Simulation summary

We ran r2SCAN meta-GGA on the L12-ordered CoPt<sub>3</sub> (111) surface (8.8 Å thick) and found that its work function Φ is 5.28 eV.
When a Ge<sub>Ga</sub> center (next to 1 Ga, 1 S and 2 Te) in a sheet of Ga<sub>2</sub>TeS (substitution level 1/16) is calculated with DFT (PBEsol) (remark: doubtful), the work function Φ is 3.99 eV.
When the NaPoSe<sub>2</sub> (101) surface (No. 141) (10.7 Å thick) is calculated with r2SCAN meta-GGA, the work function Φ is 3.95 eV.
We ran r2SCAN meta-GGA on the NiCuSb<sub>2</sub> (11-20) surface (No. 164) (8.1 Å thick) and found that its work function Φ is 4.60 eV.
When a thin film exposing the (101) face of Mg<sub>3</sub>AuAg<sub>2</sub> (roughly 9 Å in thickness, a {310} face of the cubic parent, outermost silver substituted with lithium) is calculated with HSE06 hybrid DFT, the work function Φ is 3.04 eV.
We ran HISS on the EuAu<sub>2</sub>Ge<sub>2</sub> (100) surface (No. 139) (4.4 Å thick) and found that its work function Φ is 4.30 eV.
When the NbCoP (010) surface (No. 62) (3.6 Å thick) is calculated with HSE06 hybrid DFT, the work function Φ is 4.45 eV.
We ran BEEF-vdW on the MnFe<sub>3</sub> (100) surface (No. 139) (6.9 Å thick) (remark: doubtful) and found that its work function Φ is 4.78 eV.
When a neutral Ge vacancy in a sheet of AlGeTe3 (40-atom cell) is calculated with r2SCAN meta-GGA, the work function Φ is 5.61 eV.
We ran HSE06 hybrid DFT on a (110) film of ZrNi2Ga (about 8 Å thick, with In for the outermost Ga) and found that its work function Φ is 3.87 eV.
We ran mBEEF on the (11-20) surface of SrPtPdO6 (P312) (10.4 Å film) and found that its work function Φ is 6.75 eV.
We ran r2SCAN meta-GGA on a freestanding sheet of V<sub>2</sub>Se<sub>3</sub> (No. 12) (1-layer) (remark: doubtful: the smearing may have much effect on the result) and found that its work function Φ is 5.12 eV.
We ran HSE06 hybrid DFT on the W<sub>2</sub>Pt<sub>3</sub>Pd (110) surface (No. 25) (9.0 Å thick) and found that its work function Φ is 5.34 eV.
We ran HISS on the Ir<sub>8</sub>Rh (100) surface (No. 139) (12.2 Å thick) and found that its work function Φ is 4.67 eV.
When the Nb<sub>2</sub>CuCS<sub>2</sub> (11-20) surface (No. 156) (10.0 Å thick) is calculated with DFT-LDA, the work function Φ is 4.59 eV.
When the ScZrP<sub>2</sub> (110) surface (No. 123) (7.9 Å thick) is calculated with DFT (PBEsol), the work function Φ is 3.77 eV.